We ran AM05 on Al on the Si site (Al$_{Si}$) in VHfSi [P4/nmm] (1 in 8) (remark: doubtful: it includes the strain energy of another functional's geometry) and found that its substitution energy is 1.90 eV.

We ran SevenNet-0+D3(BJ) (machine-learned potential) on O on the N site (ON) (site 3 of 4) in α-Si$_3$N$_4$ [P31c] (1 in 16) and found that its substitution energy is -1.06 eV.

We ran DFT (PBEsol) on Ga on the Al site (GaAl) (site 2 of 2) in Al$_2$NiNb [I-4m2] (1 in 18) and found that its substitution energy is 0.03 eV.

We ran DFT (PBEsol) on F on the O site (FO) (next to 2 Ti) in TaTiBa$_2$O$_6$ [Cmmm] (1 in 18) and found that its substitution energy is 0.03 eV.

When Zn substituting for Co in fluorite-type CoSi2 [Fm-3m] (1 in 8) is calculated with PET-OMat-S (machine-learned potential), the substitution energy is 2.32 eV.

When Cl on the O site (ClO) in cubic Ag$_2$O (1 in 8) is calculated with DFT (PBE) (remark: doubtful), the substitution energy is 0.92 eV.

When As substituting for Te (site 3 of 7) in GeSc2Sb2Te7 [P3m1] (1 in 21) is calculated with PET-OMAD-S (machine-learned potential) (remark: doubtful: it includes the strain energy of another functional's geometry), the substitution energy is 1.25 eV.

We ran DFT-LDA on substitutional Cl (ClSe) in t-Se (1 in 27) (remark: doubtful: it includes the strain energy of another functional's geometry) and found that its substitution energy is 0.02 eV.

When Se on the P site (SeP) (site 2 of 4) in ordered In$_{0.25}$Ga$_{0.75}$P [R3m] (1 in 16) is calculated with DFT (PBE), the substitution energy is 0.44 eV.

We ran WC on As substituting for Te (site 6 of 6) in MgZn5Te6 [P1] (1 in 12) (remark: doubtful: it includes the strain energy of another functional's geometry) and found that its substitution energy is 1.30 eV.

We ran DFT (PBE) on As on the Ge site (AsGe) (next to 1 Ge and 3 Sn) in ordered Ge$_{0.75}$Sn$_{0.25}$ [P3m1] (1 in 27) and found that its substitution energy is 0.00 eV.

When Se on the Sb site (SeSb) (site 3 of 6) in ordered In$_{0.5}$Al$_{0.5}$Sb [P3m1] (1 in 18) is calculated with PET-MAD-S 1.6+D3(BJ) (machine-learned potential), the substitution energy is -0.58 eV.